Computed values

We ran DFT (PBEsol) on a neutral Al-site vacancy (VAl) in tetragonal YMn2Al2C in P4/mmm, No. 123 (24-atom supercell, referenced to the pure elements) and found that its formation enthalpy is 2.34 eV. When monoclinic Ti3TaAl4 in C2/m, No. 12 is calculated with DFT (r2SCAN), the unit cell dimension a is 9.908 Å, the unit-cell edge length b is 5.624 Å and the c-axis lattice parameter is 4.956 Å. We ran DFT (PBEsol) on Co7Pt in Fm-3m and found that its average volume per atom is 11.1 Å³ per atom. When NbRu3 in P63/mmc is calculated with DFT (r2SCAN), the D(E) averaged from about 0.2 eV below to about 0.2 eV above E_F is 1.277 states/eV per atom. When a Cl-for-Br substitution (ClBr) in orthorhombic SrCoO2Br in Cmcm, No. 63 (site fraction 1/6) is calculated with DFT (r2SCAN) (remark: doubtful: the cells may be in different spin or electronic states, so their differences needn't come from the stated change), the unit cell dimension a is 5.604 Å, the unit-cell edge length b is 12.87 Å, the c-axis lattice parameter is 5.304 Å, the average distance from the dopant site to its 5 nearest neighbors is 3.203 Å and the per-atom volume change ΔV/V_0 is -1.067 %. When an As-for-Te substitution (AsTe) (next to 3 Cd and 1 Hg) in monoclinic Cd5HgSe4Te2 in Cm, No. 8 (site fraction 1/6) is calculated with DFT (r2SCAN), the energy of substitution is 1.38 eV. When a neutral Sb-site vacancy (VSb) in rhombohedral Na2AgSbCl6 in R3, No. 146 (40-atom simulation cell) is calculated with DFT (r2SCAN), the average outward displacement of the defect's nearest neighbors is 0.142 Å and the largest atomic shift in the host crystal is 0.506 Å. When cubic ScHfPtPd in F-43m, No. 216 is calculated with DFT (r2SCAN), the D(E) averaged from about 0.4 eV below to about 0.4 eV above E_F is 0.764 states/eV per atom. We ran hybrid DFT (HSE06) on tetragonal BaIrNiAs2 (100) in I-4m2, No. 119 (slab thickness = 4.0 Å) (remark: doubtful: it includes the strain energy of another functional's geometry) and found that its surface formation energy is 0.69 J m-2. We ran r2SCAN+rVV10 on a neutral C interstitial defect (C_i) in tetragonal Y4SnBi2 in I-42d, No. 122 (28-atom simulation cell) and found that its D(E) averaged from about 0.4 eV below to about 0.4 eV above E_F is 0.692 states/eV per atom. We ran DFT (r2SCAN) on an Ir-for-Al substitution (IrAl) (next to 1 N) in rhombohedral Al6C3N2 in R-3m, No. 166 (site fraction 1/24) (remark: doubtful: the moment doesn't fit the electron count, so bands are partly filled on this k-mesh) and found that its cell spin magnetic moment is 0.995 Bohr magnetons and its highest spin moment of any atom is 0.312 Bohr magnetons. When the (0001) surface of BeO in P63/m (4.1 Å film) is calculated with hybrid DFT (HSE06), the electron affinity (EA) is 1.35 eV. In the lab, BeO (P63mc) shows an electron affinity of 1.5 eV. We ran DFT (r2SCAN) on a Li-for-Ag substitution (LiAg) in rhombohedral RhAgF6 in R-3, No. 148 (site fraction 1/4) and found that its unit cell dimension a is 5.035 Å, its c-axis lattice parameter is 14.32 Å, its average distance from the dopant site to its 6 nearest neighbors is 2.098 Å and its per-atom volume change ΔV/V_0 is -1.637 %. We ran PBEsol+D3(BJ) on a Tl-for-In substitution (TlIn) in orthorhombic AgInSSe in I2_12_12_1, No. 24 (site fraction 1/8) and found that its theoretical energy gap between occupied and unoccupied states is 0.041 eV. We ran rVV10 on Ir substituting for Rh (site 1 of 5) in Rh12CoNi3 in P4/mmm (8.33% Ir) and found that its D(E) averaged from about 0.4 eV below to about 0.4 eV above E_F is 1.446 states/eV per atom, its spin polarization near the Fermi level is -2.80 % and its highest spin moment of any atom is 1.526 Bohr magnetons. We ran DFT (LDA) on orthorhombic Pd8AgZn2 in Immm, No. 71 and found that its D(E) averaged from about 0.4 eV below to about 0.4 eV above E_F is 0.943 states/eV per atom. We ran optB88-vdW on an In-for-Ge substitution (InGe) (site 2 of 3) in trigonal IrGe4 in P3_121, No. 152 (site fraction 1/24) (remark: doubtful: it includes the strain energy of another functional's geometry) and found that its energy of substitution is 0.37 eV. We ran DFT (PBEsol) on Pd12Ag3Ge in P4/mmm and found that its D(E) averaged from about 0.4 eV below to about 0.4 eV above E_F is 0.910 states/eV per atom. We ran DFT (PBEsol) on a neutral Ta-on-vanadium antisite (Ta_V) in monoclinic VTaO4 in C2/m, No. 12 (36-atom simulation cell) (remark: doubtful: it relaxed to a cell whose proportions differ from the given one's by over 8%) and found that its cell spin magnetic moment is 11.83 Bohr magnetons and its highest spin moment of any atom is 1.645 Bohr magnetons. When monoclinic Ag2Cu3Al (001) in P2/m, No. 10 (slab thickness = 13.1 Å) is calculated with DFT (LDA), the vacuum work function is 5.06 eV. When cubic PdNi4S8 in F-43m, No. 216 is calculated with r2SCAN+rVV10, the enthalpy of formation is -0.45 eV per atom. When Zn substituting for Ag (site 1 of 2) in Ba2Ag in P31m (1 in 9) is calculated with r2SCAN+SOC, the D(E) averaged from about 0.4 eV below to about 0.4 eV above E_F is 1.150 states/eV per atom. When Cd substituting for Cu in BaLaCuS3 in Pnma (1 in 8) is calculated with DFT (r2SCAN), the unit cell dimension a is 11.39 Å, the unit-cell edge length b is 4.256 Å, the c-axis lattice parameter is 11.90 Å, the average distance from the dopant site to its 4 nearest neighbors is 2.499 Å and the per-atom volume change ΔV/V_0 is 1.088 %. We ran PBEsol+D3(BJ) on a neutral F-site vacancy (VF) (site 1 of 2) in post-perovskite sodium trifluorozincate in Cmcm, No. 63 (30-atom simulation cell) and found that its theoretical largest energy gap near the Fermi level is 2.677 eV and its theoretical energy gap between occupied and unoccupied states is 0.000 eV.